When K₃Y₃USe₈ in R3̄m is calculated with r²SCAN+rVV10, the electron effective mass in the ab plane is 6.4 m0.
When KNi₄(PO₄)₃ in Pnnm is calculated with r²SCAN+U, the saturation magnetisation μ_0M_s is 0.20 T.
We ran HSE06 on Ga₂(HPO₃)₃ in P6₃/m and found that its computed minimum vertical gap between the valence and conduction bands is 7.55 eV and its computed E_gap with SO coupling is 7.54 eV.
When La₆AsP₂Se₃ in C2/m is calculated with r²SCAN+rVV10, the ρλ product along the least favorable axis is 24.8 ×10⁻¹⁶ Ω m².
We ran r2SCAN on La₂Ga₆Sn in P3̄m1 and found that its per-atom electron population of the occupied Ga(4p) states is 2.0, its occupied Ga 4p band center relative to the Fermi level is -3.40 eV, its per-atom electron population of the occupied Sn(5s) states is 1.2, its occupied Sn 5s band center relative to the Fermi level is -7.88 eV, its per-atom electron population of the occupied Sn(5p) states is 2.4 and its occupied Sn 5p band center relative to the Fermi level is -3.72 eV.
We ran r2SCAN on HoPtGa in Pnma and found that its modulus of rigidity (G) is 35.2 GPa, its elastic modulus is 96.6 GPa, its Poisson's coefficient ν is 0.37, its ρ is 12.5 g/cm³, its incompressibility K is 125 GPa and its A^U is 1.1.
We ran r2SCAN on RaCdAs2O7 in P-1 and found that its computed minimum direct band gap with spin-orbit coupling is 3.45 eV.
We ran r²SCAN+rVV10 on Y₃PoI₇ in P3m1 and found that its shortest Y–I distance is 3.03 Å and its shortest Y–Po distance is 3.06 Å.
We ran r2SCAN on hexagonal Mn3Sn in P63/mmc and found that its C_abs/V of a small sphere in water (400–700 nm) is 17 μm²/μm³ and its C_abs/V of a small sphere in water (700–1350 nm) is 5.6 μm²/μm³.
When RbAu₃Ga₂ in Pnma is calculated with r2SCAN (remark: metallic, and in good metals electrons carry most of the heat), the bulk/shear modulus ratio is 3.08, the longitudinal sound velocity vL is 3.08 km s⁻¹, the transverse speed of sound is 1.47 km s⁻¹, the mean acoustic wave velocity is 1.65 km s⁻¹, the characteristic Debye temperature Θ is 175 K and the minimum lattice thermal conductivity κ_min is 0.42 W m-1 K-1.
When YbCO₃ in Pmmn is calculated with HSE06, the computed minimum vertical gap between the valence and conduction bands is 3.33 eV, the computed E_gap with SO coupling is 2.68 eV and the computed minimum direct band gap with spin-orbit coupling is 2.70 eV.
We ran r2SCAN on FeCo₃Si₄ in R3 and found that its electric field gradient (EFG) Vzz at iron nuclei is 2.34 ×10²¹ V/m², its asymmetry parameter of the electric field gradient at Fe is 0.00, its electric field gradient (EFG) Vzz at cobalt nuclei is -2.84 ×10²¹ V/m², its asymmetry parameter of the electric field gradient at Co is 0.99, its unsigned quadrupole coupling constant (QCC) of Co is 28.8 MHz and its highest pure quadrupole resonance frequency of cobalt is 5.53 MHz.